First-principles data

TlBaLaSi₃O₉ in P1̄, temperature: 300, mass of: Tl, mass: 39.0; Boltzmann equation in the hybrid HSE06, with Tl's mass set to 39; relative coherence contribution to the lattice thermal conductivity at room temperature (BTE, HSE06, mass of one element modified): 37.16 %; HSE06-BTE ratio of four-phonon to total scattering for heat-conducting modes at room temperature, with the mass of one atomic species altered: 22.8 %; MFP above which phonons carry half of the heat at room temperature (HSE06 Boltzmann transport, mass of one element altered): 2.9 nm; HSE06 phonon BTE thermal conductivity in the a direction at room temperature with a modified mass for one atomic species: 0.90 W/(m·K); κL along b at room temperature (BTE, HSE06, one element's mass modified): 0.83 W/(m·K); κ_lat,c (300 K, BTE, HSE06, mass substitution on one element): 0.94 W/(m·K)
Rb₂Si₄O₉ in P1̄, temperature: 300, mass of: Rb, mass: 223.0; Boltzmann equation in the hybrid HSE06, with Rb's mass set to 223; relative coherence contribution to the lattice thermal conductivity at room temperature (BTE, HSE06, mass of one element modified): 31.19 %; HSE06-BTE ratio of four-phonon to total scattering for heat-conducting modes at room temperature, with the mass of one atomic species altered: 24.7 %; MFP above which phonons carry half of the heat at room temperature (HSE06 Boltzmann transport, mass of one element altered): 2.0 nm; HSE06 phonon BTE thermal conductivity in the a direction at room temperature with a modified mass for one atomic species: 2.14 W/(m·K); κL along b at room temperature (BTE, HSE06, one element's mass modified): 0.63 W/(m·K); κ_lat,c (300 K, BTE, HSE06, mass substitution on one element): 0.92 W/(m·K)
ZnHfN2 in P3m1, temperature: 300, mass of: Zn, mass: 9.0; Boltzmann equation in the hybrid HSE06, with Zn's mass set to 9; relative coherence contribution to the lattice thermal conductivity at room temperature (BTE, HSE06, mass of one element modified): 1.31 %; HSE06-BTE ratio of four-phonon to total scattering for heat-conducting modes at room temperature, with the mass of one atomic species altered: 7.9 %; MFP above which phonons carry half of the heat at room temperature (HSE06 Boltzmann transport, mass of one element altered): 70.3 nm; HSE06 phonon BTE thermal conductivity in the a direction at room temperature with a modified mass for one atomic species: 18.66 W/(m·K); κL along b at room temperature (BTE, HSE06, one element's mass modified): 18.66 W/(m·K); κ_lat,c (300 K, BTE, HSE06, mass substitution on one element): 15.75 W/(m·K)
Sc₃GaZr₃O₁₂ in R3, temperature: 300, mass of: Sc, mass: 91.2; Boltzmann equation in the hybrid HSE06, with Sc's mass set to 91.2; relative coherence contribution to the lattice thermal conductivity at room temperature (BTE, HSE06, mass of one element modified): 22.75 %; HSE06-BTE ratio of four-phonon to total scattering for heat-conducting modes at room temperature, with the mass of one atomic species altered: 16.3 %; MFP above which phonons carry half of the heat at room temperature (HSE06 Boltzmann transport, mass of one element altered): 29.9 nm; HSE06 phonon BTE thermal conductivity in the a direction at room temperature with a modified mass for one atomic species: 3.19 W/(m·K); κL along b at room temperature (BTE, HSE06, one element's mass modified): 3.19 W/(m·K); κ_lat,c (300 K, BTE, HSE06, mass substitution on one element): 3.85 W/(m·K)
BeGaB in F4̄3m, temperature: 300, mass of: Be, mass: 1.0; Boltzmann equation in the hybrid HSE06, with Be's mass set to 1; relative coherence contribution to the lattice thermal conductivity at room temperature (BTE, HSE06, mass of one element modified): 1.00 %; HSE06-BTE ratio of four-phonon to total scattering for heat-conducting modes at room temperature, with the mass of one atomic species altered: 11.0 %; MFP above which phonons carry half of the heat at room temperature (HSE06 Boltzmann transport, mass of one element altered): 130.0 nm; HSE06 phonon BTE thermal conductivity in the a direction at room temperature with a modified mass for one atomic species: 56.43 W/(m·K); κL along b at room temperature (BTE, HSE06, one element's mass modified): 56.43 W/(m·K); κ_lat,c (300 K, BTE, HSE06, mass substitution on one element): 56.43 W/(m·K)
PdPtS₂ in Pmmm, temperature: 300, mass of: S, mass: 79.0; Boltzmann equation in the hybrid HSE06, with S's mass set to 79; relative coherence contribution to the lattice thermal conductivity at room temperature (BTE, HSE06, mass of one element modified): 0.00 %; HSE06-BTE ratio of four-phonon to total scattering for heat-conducting modes at room temperature, with the mass of one atomic species altered: 6.0 %; MFP above which phonons carry half of the heat at room temperature (HSE06 Boltzmann transport, mass of one element altered): 156.6 nm; HSE06 phonon BTE thermal conductivity in the a direction at room temperature with a modified mass for one atomic species: 41.41 W/(m·K); κL along b at room temperature (BTE, HSE06, one element's mass modified): 59.17 W/(m·K); κ_lat,c (300 K, BTE, HSE06, mass substitution on one element): 35.41 W/(m·K)